DFT results

1. alpha-caesium chloride [Pm-3m], +1.5% (111) biaxial strain: DFT-PBEsol static dielectric constant ε0 9 [measured: unstrained CsCl (Pm-3m): static permittivity 7.2 (table mostly at 300 K)]
2. V3CrPt2Ni10 [Pmm2]: DFT-PBE unit cell dimension a 4.149 Å, length of lattice vector b 10.20 Å, cell length c 4.470 Å
3. SrGa2PbO6 [R-3], at 3 GPa: PET-OMat-S (machine-learned potential) atomic volume 15 Å^3/atom
4. cubic CsNaGeF6 [F-43m]: DFT-PBEsol volumetric mass density 3.726 g/cm^3, mean nearest-neighbor separation 2.023 Å, unit cell dimension a 8.484 Å, mean distance between the cesium site and the 12 closest atoms 3.014 Å
5. HgZnSSe [P3m1]: vdW-DF2 theoretical band gap 0.0 eV
6. WMoS4, sheet, +1.5% uniaxial strain in its plane, at right angles to a shortest lattice vector, other dimensions held: DFT-HSE06 theoretical band gap 2.0 eV
7. cubic BiInSrBaSe6 [F-43m]: MACE-MPA-0 (machine-learned potential) (remark: without LO-TO splitting) top zone-centre optical mode 196 cm^-1
8. rhombohedral ordered Ta0.4Nb0.6C [R-3m]: DFT-PBE near-Fermi-level density of states (DOS, window half-width ≈ 0.2 eV) 0.371 states/eV per atom
9. hexagonal SnAlMg6 [P-6m2], +0.75% (11-20) biaxial strain: DFT-PBE unit cell dimension a 6.293 Å, cell length c 5.194 Å, volumetric mass density 2.735 g/cm^3, mean nearest-neighbor separation 3.092 Å, minimum first-shell distance around Mg 3.062 Å, distance from Mg to its farthest first-shell neighbor 3.210 Å
10. triclinic ordered PtS0.5Se1.5 [P1]: PBE+D3(BJ) volumetric mass density 9.528 g/cm^3, mean nearest-neighbor separation 2.469 Å
11. trigonal ordered W0.5Mo0.5Se2 [P-3m1], uniaxially strained by -1% along [11-20]: GFN1-xTB (tight binding) strain energy 0.911 meV/atom, axial stress under uniaxial loading (tensile positive) -1.527 GPa
12. tetragonal ordered Hf0.5Ti0.5O2 [I-4m2], at p = 6 GPa: PET-OMAD-S (machine-learned potential) atomic volume 12 Å^3/atom
13. stannous iodide, sheet: DFT-HSE06 theoretical Eg (direct) 3.060 eV
14. tetragonal CuTa [P4/nmm]: DFT-r2SCAN atomic volume 15 Å^3/atom
15. orthorhombic ordered Mg0.4Zn0.6O [Imm2], biaxially strained by +1% in the (001) plane, cell otherwise fixed: DFT-r2SCAN CBM effective mass 0.28 m_0
16. trigonal Sn6Cu3AuCo2 [P312], uniaxially strained by +1.2% along [11-20]: DFT-PBE near-Fermi-level density of states (DOS, window half-width ≈ 0.4 eV) 0.513 states/eV per atom